Calculated properties

r2SCAN with HSE06 band edges gives a gadolinium dopant on a barium site in monoclinic BaZr₂F₁₀ (C2/c) (remark: further charges may be stable) an emission bandwidth at 300 K for hole capture by a center of charge 0 of 0.77 eV.
r2SCAN+rVV10 with HSE06 band edges gives a nitrogen dopant on a sulfur site in rhombohedral platinum(IV) sulfide (PtS₂) (R3̄m) an emission bandwidth at 300 K for hole capture by a center of charge -1 of 0.32 eV.
r2SCAN with HSE06 band edges predicts that a rubidium-site vacancy in rhombohedral RbTmO₂ (R3̄m) (remark: further charges may be stable) has an emission FWHM at 300 K for electron capture in charge state 0 of 0.57 eV.
r2SCAN with HSE06 band edges gives the gallium self-interstitial in hexagonal Sr₃GaN₃ (P6₃/m) (remark: further charges may be stable) an emission FWHM at 300 K for electron capture in charge state +2 of 0.32 eV.
r2SCAN with HSE06 band edges gives the magnesium self-interstitial in alpha-magnesium pyrovanadate (remark: further charges may be stable) an emission bandwidth at 300 K for hole capture by a center of charge +1 of 0.70 eV.
r2SCAN with HSE06 band edges predicts that a strontium-on-hafnium antisite defect in monoclinic Sr₂Hf₃O₈ (C2/m) (site 4h at 0 0.26 0.5) has an emission FWHM at 300 K for electron capture in charge state -1 of 0.68 eV.
r2SCAN with HSE06 band edges predicts that a chlorine dopant on an oxygen site in zircon-type terbium orthophosphate has an emission bandwidth at 300 K for hole capture by a center of charge -1 of 0.91 eV.
r2SCAN with HSE06 band edges predicts that a cobalt dopant on a nickel site in 2H-barium nickelate (P6₃/mmc) has an emission FWHM at 300 K for electron capture in charge state +1 of 0.44 eV.
r2SCAN with HSE06 band edges predicts that Rb vacancy in RbIn5S8 (C2/m) (remark: further charges may be stable) has an emission FWHM at 300 K for electron capture in charge state 0 of 0.51 eV.
r2SCAN with HSE06 band edges predicts that a strontium-site vacancy in tetragonal Sr₃Ga₂O₆ (I4/mmm) (site 4e at 0 0 0.18) (remark: further charges may be stable) has an emission FWHM at 300 K for electron capture in charge state -1 of 0.56 eV.
r2SCAN+rVV10 with HSE06 band edges predicts that a cobalt dopant on a niobium site in cubic Au₃NbTe₄ (P4̄3m) has an emission bandwidth at 300 K for hole capture by a center of charge -2 of 0.25 eV.
DFT-HSE06 predicts that a carbon dopant on an oxygen site in ceria (cerium dioxide) (Fm3̄m) (remark: further charges may be stable) has an emission bandwidth at 300 K for hole capture by a center of charge -1 of 0.50 eV.
DFT-HSE06 predicts that an oxygen-site vacancy in monoclinic zirconium molybdate (ZrMo₂O₈) (C2/m) (site 4i at 0.16 0 0.28) (remark: further charges may be stable) has an emission bandwidth at 300 K for hole capture by a center of charge +1 of 0.79 eV.
r2SCAN with HSE06 band edges predicts that a hydrogen-site vacancy in orthorhombic Na₂CuH₃ (Cmce) (site 8f at 0 0.16 0.95) (remark: further charges may be stable) has an emission FWHM at 300 K for electron capture in charge state +1 of 0.50 eV.
r2SCAN with HSE06 band edges gives an yttrium-site vacancy in monoclinic LaY₇O₁₂ (C2/c) (site 4e at 0 0.72 0.25) (remark: further charges may be stable) an emission FWHM at 300 K for electron capture in charge state -2 of 0.66 eV.
r2SCAN with HSE06 band edges predicts that a carbon dopant on an oxygen site in xenotime-type scandium orthophosphate (remark: further charges may be stable) has an emission bandwidth at 300 K for hole capture by a center of charge -1 of 0.71 eV.
r2SCAN+rVV10 with HSE06 band edges gives an arsenic-on-aluminum antisite defect in monoclinic InAl₂As₃ (Cc) (site 4a at 0.0 0.42 1) an emission bandwidth at 300 K for hole capture by a center of charge 0 of 0.21 eV.
r2SCAN with HSE06 band edges predicts that a phosphorus dopant on a silicon site in sillimanite (Al₂SiO₅) has an emission bandwidth at 300 K for hole capture by a center of charge 0 of 1.19 eV.
r2SCAN+rVV10 with HSE06 band edges predicts that the sulfur self-interstitial in orthorhombic HfSnS₃ (Pnma) (remark: further charges may be stable) has an emission bandwidth at 300 K for hole capture by a center of charge -2 of 0.36 eV.
r2SCAN with HSE06 band edges gives a titanium dopant on a tantalum site in rhombohedral Li₈TaNb₇O₂₄ (R3) (remark: further charges may be stable) an emission FWHM at 300 K for electron capture in charge state 0 of 0.71 eV.
r2SCAN with HSE06 band edges gives the hydrogen interstitial in monoclinic AlWO₄ (C2/m) (remark: further charges may be stable) an emission bandwidth at 300 K for hole capture by a center of charge 0 of 0.61 eV.
DFT-HSE06 gives interstitial Fe in ZnTe (F-43m) an emission FWHM at 300 K for electron capture in charge state +2 of 0.22 eV.
r2SCAN with HSE06 band edges predicts that a lithium dopant on a calcium site in orthorhombic calcium orthostannate (Ca₂SnO₄) (Imma) (site 4e at 0 0.25 0.61) (remark: further charges may be stable) has an emission FWHM at 300 K for electron capture in charge state 0 of 0.65 eV.
r2SCAN with HSE06 band edges gives Ni on Cd's site in Cd3BeS4 (I-42m) (site 2a at 0 0 0) an emission bandwidth at 300 K for hole capture by a center of charge -1 of 0.33 eV.